1. (110)-oriented Cs₂RbAsF₆ surface (Fm-3m), 13.3 Å thin film: optB88-vdW ionization potential 5.42 eV
2. (100)-oriented ordered PbSe₀.₄Te₀.₆ surface (I4/mmm), 8.9 Å thin film: HSE06 ionization potential 4.96 eV
3. Gd2O2Te (I4/mmm), (101) surface, 3.7 Å film: HSE06 ionization potential 3.83 eV
4. Mg2ZnS2Se (Cmc21), (110) surface, 6.0 Å film: r2SCAN+D3(BJ)-ATM+SOC ionization potential 6.52 eV
5. (100)-oriented Hg₂ZnO₃ surface (Cmc2₁), 15.8 Å thin film: HSE06 ionization potential 5.80 eV
6. (110)-oriented BeCdO₂ surface (I-42d), 8.2 Å thin film: r²SCAN ionization potential 6.04 eV
7. (110)-oriented Ti₂Pd₂GaBi surface (I-42d), 8.6 Å thin film: TASK ionization potential 3.70 eV
8. (11-20)-oriented LiLuTe₂ surface (R-3m), 18.9 Å thin film: LDA ionization potential 5.05 eV